First-principles data

compound & symmetry & case & theory & remark & result \\
\hline
W(110) with a half-monolayer (2×1) array of O adatoms in 3-fold hollow positions & - & reaction H2 → H* + H* (dissociative adsorption), 1.13 nm² surface cell & r2SCAN+rVV10 & this method missed its lab check on barriers; a barrierless path may exist & activation barrier (from the adsorbed state) 0.06 eV; transition-state energy (relative to the separated reactants) 0.00 eV; reverse barrier 1.10 eV; overall barrier (largest rise from any state to a later one) 0.06 eV \\
Cu substituting for Co at the coincidence interface of Si-terminated CoSi2(111) with Si-terminated 3C-SiC(111) & - & substituting on the most compressed Co site, one solute atom per 1.10 nm², matched at 9:13 surface cells, rotated by 13.9°, SiC strained by 1.5% and 1.5% & r²SCAN & not checked against measurements; an idealized interface, with no sites tried inside the SiC & segregation energy from a substitutional site in bulk CoSi2 (negative if bound) 0.31 eV \\
elemental silicon (Si) & - & S–Au complex (SSi–AuSi), net charge 0, electron spin 1/2, roughly Cs local symmetry & r2SCAN on HSE06 geometries & - & net spin on all the Au atoms 0.19 electrons; net spin on all the S atoms 0.01 electrons; net spin on all the Si atoms 0.79 electrons \\
dissociation step SiBr$_{2}$CH$_{3}$(a) → CH$_{3}$(a) + SiBr$_{2}$(a) on the Si-terminated (10$\bar{1}$1) slab of hexagonal MoSi$_{2}$ & - & - & harmonic transition-state theory on RPBE//rev-vdW-DF2 & only an estimate, as no saddle converged & log10 of the forward rate constant in s⁻¹ (200 °C) 2.4; log10 of the forward rate constant in s⁻¹ (300 °C) 4.2; log10 of the forward rate constant in s⁻¹ (400 °C) 5.4; log10 of the backward rate constant in s⁻¹ (300 °C, per site at unit coverages) 2.0 \\
MoOCl$_{4}$/Si-terminated Mo$_{3}$Si(110) with an O precoverage of 14.8 nm⁻² & - & surface cell area 1.35 nm² & rev-vdW-DF2 & this method missed its lab check on clean surfaces; the surface itself rearranges; an adsorbed state may be short-lived; only a state on top of the layer, and a chemisorbed one may have been missed; it may split as it lands; the layer has a lower arrangement that the search missed & adsorption energy (negative if bound) -0.50 eV \\
tetragonal ordered Mg$_{0.5}$Zn$_{0.5}$Se & P$\bar{4}$m2, no. 115 & Al substituting for Mg (AlMg), ordered alloy, under the most favorable growth conditions for the defect, Δμ_Al = -0.1 eV and Δμ_Mg = -1.29 eV relative to the elemental phases & r2SCAN+rVV10 with HSE06 band edges + a hydrogenic model with r2SCAN's band mass & not checked against measurements & formation energy with Fermi level at valence band top (charge 0) 0.91 eV \\
cubic diamond (carbon) & - & S substitutional (SC), N↑ − N↓ equivalent to 0 μB at q = 0 and 1 μB at q = -1 & HISS + one-dimensional multiphonon theory with HSE06 coupling & such values missed their lab check badly, and real capture can be far faster & direct multiphonon capture cross-section at 300 K (electron capture at charge 0) 4.4e-15 cm² \\
α-cristobalite SiO2(101) with 4.9 single silanols per nm² & - & C atom (in C2H5OSb; bonded to 2 H, O and C) of the adsorbed product of the step O-Sb(OEt)2* + H → O-Sb(OEt)* + EtOH (earlier: Sb(OEt)3 binds at O-H and loses OEt as EtOH), coverage 0.61 per nm² & r2SCAN+rVV10 & the product may have lower forms & shortest bond length C-H 1.09 Å; longest bond length C-H 1.10 Å; bond length C-O 1.43 Å; bond length C-C 1.51 Å; height above the adsorbate-free surface's top heavy atom 1.6 Å \\
CH3CCHCCH3 adsorbed on Al/Cu-terminated θ-CuAl2(101) & - & - & rev-vdW-DF2 & the surface itself rearranges & net Bader charge on the adsorbate -1.88 e; work function change on adsorption (one adsorbate per 1.41 nm²) -0.27 eV; highest harmonic wavenumber of the adsorbate 2970 cm-1 \\
amorphous ternary oxide containing gallium and zinc in a mole ratio of 2 to 1 & - & 12 non-hydroxyl O atoms (those within 4 Å of the defect) at interstitial H (charge +1; as a hydroxyl; nearest metals Ga at 2.4 Å, Ga at 2.6 Å, Zn at 2.6 Å, Ga at 2.6 Å and Zn at 3.2 Å) & r²SCAN & not checked against measurements; a learned potential made the glass; without the cell's charged background, about 0.2 eV higher per unit of positive charge & mean initial-state O 1s binding-energy shift (relative to the same atoms without the defect) 0.18 eV \\
inward diffusion of S at the Si/Ti-terminated TiSi(210) surface & - & axes b < c < a, 1.0 S atoms/nm², from its most stable site up to 2.15 Å deep to that 2.15 to 4.3 Å deep & BEEF-vdW on rescaled rev-vdW-DF2 geometries & not checked against measurements; metastable, as a structure with a displaced host atom lies over 1 eV lower; the saddle leads to a state with a displaced host atom; not the effective barrier, as the route passes a lower minimum that would trap the atom & energy of the saddle point relative to the starting site (without zero-point energy) 1.11 eV \\
HfSiO4 & I41/amd & F on O's site next to a vacancy of O, charge -2, spin 1/2, about Cs symmetry, nucleus: O with 1 Si at 1.64 Å and 2 Hf at 2.05 to 2.32 Å, 2.32 Å from the atom with the most spin, mean of 2 alike & HSE06 & - & principal ¹⁷O hyperfine value (smallest in size) 0.05 MHz; principal ¹⁷O hyperfine value (middle in size) 0.36 MHz; principal ¹⁷O hyperfine value (largest in size) -8.03 MHz; core-polarization part of the isotropic ¹⁷O hyperfine coupling 1.70 MHz \\